Computed values

At the r2SCAN+rVV10 level, P2₁3 rhodium silicide (100) on a P4₂/mnm magnesium fluoride (100) substrate (remark: this method failed a lab check: work of separation) shows a work of separation of 0.381 J/m².